Crystal  Symmetry  System  Theory  Remark  Result
Co5Al4Si  P4/mmm  -  SevenNet-0 (machine-learned potential)  -  lowest optical phonon frequency at Γ (imaginary shown as negative) 90.20 cm⁻¹
PbTi2O5  Pmmn  -  PET-MAD-S 1.6 (machine-learned potential)  -  lowest optical phonon frequency at Γ (imaginary shown as negative) 30.29 cm⁻¹
orthorhombic In3Ga2AlN6 (indium gallium aluminum nitride)  Pmm2  -  PET-OMat-S (machine-learned potential)  -  Voigt–Reuss–Hill shear modulus 75.94 GPa; Young's modulus (Voigt–Reuss–Hill average) 193.6 GPa; isotropic Poisson ratio (VRH) 0.275; calculated Vickers hardness (empirical relation) 11.47 GPa; longitudinal sound speed in the polycrystalline material 6.349 km s⁻¹; polycrystalline transverse sound velocity 3.539 km s⁻¹
rhombohedral Ca2AuB (calcium gold boride)  R3m  -  DFT (PBEsol)  -  mean atomic volume 25 Å3/atom
tetragonal Ga2AlN3 (gallium aluminum nitride)  I-4m2  -  DFT (PBEsol)  -  lowest optical phonon frequency at Γ (imaginary shown as negative) 171.9 cm⁻¹
tetragonal CuZn2GaTe4 (copper zinc gallium telluride)  I-42m  (100) biaxial strain, ε = -1.6%  Hartree-Fock  without LO-TO splitting  top zone-centre optical mode 210 cm⁻¹
orthorhombic Sb4Se3  Pnma  -  GLLB-SC  -  calculated E_g^dir 2.005 eV
orthorhombic Fe2BiSbO8  Immm  +2.4% uniaxial deformation along [100]  r2SCAN+SOC  -  largest single-site spin moment (m_max) 4.121 μB; largest absolute orbital contribution to an atom's magnetic moment 0.014 μB
YRhSi  P4/nmm  -  DFT (PBEsol)  -  mean atomic volume 18 Å3/atom
monoclinic Ga3AlSbP3  Pm  -  MACE-MPA-0 (machine-learned potential)  -  mean atomic volume 23 Å3/atom
D019 MoRh3  P6_3/mmc  -  TM  -  E_form -0.3 eV atom⁻¹
In4Al2NSbAs4  Pm  +1.5% uniaxial strain along [100]  DFT-LDA  -  mean atomic volume 24 Å3/atom
CaMgZnAl  F-43m  at 6 GPa  PET-MAD-S 1.6 (machine-learned potential)  -  lowest optical phonon frequency at Γ (imaginary shown as negative) 126.7 cm⁻¹
Ti2GaC  R-3m  -  hybrid DFT (HSE06)  -  electronic density of states near the Fermi level (within about 0.2 eV) 0.254 states/eV per atom; ⟨v_F⟩ 5.852 10⁵ m/s
trigonal Al3BN3Sb  P3m1  -  BLYP  -  electronic density of states near the Fermi level (within about 0.2 eV) 0.117 states/eV per atom
monoclinic SnGeSi2O8  P2/m  -  PET-OMAD-S+D3(BJ) (machine-learned potential)  -  Voigt–Reuss–Hill shear modulus 145.2 GPa; Young's modulus (Voigt–Reuss–Hill average) 366.2 GPa; isotropic Poisson ratio (VRH) 0.261; longitudinal sound speed in the polycrystalline material 8.889 km s⁻¹; polycrystalline transverse sound velocity 5.054 km s⁻¹; Debye temperature from elastic constants 800.0 K
monoclinic K2Ga2S2TeSe  Pm  -  DFT (r2SCAN)  -  mean atomic volume 32 Å3/atom
monoclinic SrCaGe2Se4  P2/m  (001) biaxial strain, ε = -2.4%  r2SCAN+rVV10  -  mean atomic volume 25 Å3/atom
BaCuZnSn  R3m  -  DFT (r2SCAN)  -  E_form -0.3 eV atom⁻¹
monoclinic Ca2HfZrSb4 (calcium hafnium zirconium antimonide)  P2/m  -  HISS  -  lowest optical phonon frequency at Γ (imaginary shown as negative) 59.84 cm⁻¹
tetragonal InAlP2 (indium aluminum phosphide)  P-4m2  P = 0.5 GPa  GFN1-xTB (tight binding)  -  lowest optical phonon frequency at Γ (imaginary shown as negative) 52.74 cm⁻¹
orthorhombic Sc4AsSe3  Cmmm  (001) biaxial strain, ε = +1%  DFT-LDA  -  electronic density of states near the Fermi level (within about 0.2 eV) 0.506 states/eV per atom
monoclinic Sc3BiSeTe5  Cm  -  rVV10  -  mean atomic volume 31 Å3/atom
tetragonal MgPt2Al intermetallic  P4/mmm  -  BEEF-vdW  without LO-TO splitting  top zone-centre optical mode 318 cm⁻¹